[PBEsol] Al₂Ga₂InSb₅ (space group Cm), (010)-oriented surface, 8.8 Å film: conduction band minimum below the vacuum level = 4.1 eV
[HSE06@PBE] HgNa₄P₂ (space group R-3m), (11-20)-oriented surface, 9.9 Å film: conduction band minimum below the vacuum level = 2.5 eV
[PBEsol] CuHgInTe3 (space group Cm), (010) surface, 8.9 Å film: conduction band minimum below the vacuum level = 4.0 eV
[HSE06] AgMnBr3 (space group C2/m), (110) surface, 11.5 Å film: conduction band minimum below the vacuum level = 3.7 eV
[LDA] AuHS (space group Aem2), sheet, 2 layers: conduction band minimum below the vacuum level = 3.1 eV
[r2SCAN+D3(BJ)-ATM] LiGaO2 (space group I-42d), (110) surface, 6.3 Å film: conduction band minimum below the vacuum level = 3.3 eV
[r²SCAN] Sn₂BaTe₃ (space group Pmc2₁), (110)-oriented surface, 12.3 Å film: conduction band minimum below the vacuum level = 4.1 eV
[r2SCAN+D3(BJ)] Sb₂S₃ (space group P2₁/c), two-dimensional (2D) nanosheet, 2 layers: conduction band minimum below the vacuum level = 3.9 eV